First-principles data

Calculations on cobalt at a substitutional site in gold in Fm-3m with GGA-PBEsol yield a local moment on the solute of 1.8 μB and a change in the total moment from the defect of 1.6 μB.
With GGA-PBEsol, we obtain for tungsten at a substitutional site in hcp cobalt metal in P6_3/mmc a local moment on the solute of -0.5 μB and a change in the total moment from the defect of -6.0 μB.
Calculations on Cr on Cu's site next to a vacancy of Cu in Cu in Fm-3m (in the lowest form on its migration path) with RPBE yield a local moment on the solute of 3.4 μB and a change in the total moment from the defect of 4.3 μB.
With r²SCAN, we obtain for manganese at a substitutional site in aluminium in Fm-3m a local moment on the solute of 3.2 μB and a change in the total moment from the defect of 3.2 μB.
Calculations on the copper–vacancy pair in fcc nickel (in the lowest form on its migration path) with GGA-PBEsol yield a local moment on the solute of 0.0 μB and a change in the total moment from the defect of -1.4 μB.
With GGA-PBEsol, we obtain for cobalt at a substitutional site in body-centered cubic wolfram a local moment on the solute of 1.5 μB and a change in the total moment from the defect of 2.1 μB.
With r²SCAN, we obtain for Cr on Rh's site next to a vacancy of Rh in Rh in Fm-3m (in the lowest form on its migration path) a local moment on the solute of 2.6 μB and a change in the total moment from the defect of 0.5 μB.
With GGA-PBEsol, we obtain for silver at a substitutional site in bcc elemental iron a local moment on the solute of 0.1 μB and a change in the total moment from the defect of -2.7 μB.
With r²SCAN, we obtain for manganese at a substitutional site in hexagonal close-packed ruthenium metal a local moment on the solute of 3.1 μB and a change in the total moment from the defect of 1.8 μB.
With r²SCAN, we obtain for Ti on Ag's site next to a vacancy of Ag in Ag in Fm-3m (in the lowest form on its migration path) (remark: a doubtful electronic state) a local moment on the solute of 1.5 μB and a change in the total moment from the defect of 2.3 μB.
Calculations on manganese at a substitutional site in alpha-titanium in P6_3/mmc with GGA-PBEsol yield a local moment on the solute of 2.8 μB and a change in the total moment from the defect of 3.4 μB.
With GGA-PBEsol, we obtain for cobalt at a substitutional site in body-centered cubic tantalum metal a local moment on the solute of 0.0 μB and a change in the total moment from the defect of 0.0 μB.